{"compound": "La2Cu2O5", "space_group": "Pbam", "system": "+2.4% biaxial strain in the (001) plane, other dimensions held", "method": "HSE12s+SOC", "density of states within about 0.4 eV of the Fermi level [states/eV per atom]": 0.189}
{"compound": "Al₄Pd₂CaSrSi₂", "space_group": "C2", "system": "+2.4% biaxial strain parallel to (100), zero out-of-plane strain", "method": "PET-OMat-S (machine-learned potential)", "energy relative to the unstrained cell [meV/atom]": 12.32, "mean in-plane stress, positive in tension [GPa]": 4.035}
{"compound": "HfZrFe4", "space_group": "P-3m1", "method": "OFR2", "magnetic moment [μB per atom]": 1.1}
{"compound": "BaInSiF", "space_group": "P4/nmm", "method": "r²SCAN", "density [g/cm³]": 5.207, "mean distance to the nearest neighbour [Å]": 2.717, "lattice constant a [Å]": 4.435, "lattice constant c [Å]": 9.701, "mean distance from the In site to its 4 nearest neighbours [Å]": 2.780}
{"compound": "GaFe₃N", "space_group": "Cmcm", "system": "biaxially strained by +1.5% in the (001) plane", "method": "PBEsol+DMFT", "largest lasting moment of a d shell in the paramagnet [μB]": 1.761, "largest instantaneous moment of a d shell [μB]": 2.316, "mass enhancement of the quasiparticles": 3.752}
{"compound": "GdOH", "space_group": "R3̄m", "system": "+3% biaxial strain parallel to (0001), zero out-of-plane strain", "method": "MACE-MPA-0 (machine-learned potential)", "energy relative to the unstrained cell [meV/atom]": 18.84, "mean in-plane stress, positive in tension [GPa]": 7.143}
{"compound": "post-perovskite PtCaO₃", "system": "applied [100]–[010] shear of +0.75%", "method": "HSE12", "calculated band gap [eV]": 3.6}
{"compound": "V₂TaHfO₆", "space_group": "R3", "system": "at a pressure of 10 GPa", "method": "HSE06", "magnetic moment [μB per atom]": 0.1}
{"compound": "NiSmSi", "space_group": "I4₁md", "method": "PBEsol+SOC", "density of states within about 0.2 eV of the Fermi level [states/eV per atom]": 3.349, "largest spin moment on one atom [μB]": 5.274, "largest orbital moment on one atom, in size [μB]": 2.076}
{"compound": "Ni₂B (dinickel boride)", "space_group": "P6₃/mmc", "method": "PBEsol+DMFT", "largest lasting moment of a d shell in the paramagnet [μB]": 0.073, "largest instantaneous moment of a d shell [μB]": 1.041, "mass enhancement of the quasiparticles": 1.289}
{"compound": "HfTaSnSe6", "space_group": "Cm", "system": "at 3 GPa", "method": "rev-vdW-DF2", "calculated band gap [eV]": 0.0}
{"compound": "NbAu₃S₃Se", "space_group": "R3m", "method": "PET-OMat-S (machine-learned potential)", "bulk modulus [GPa]": 34}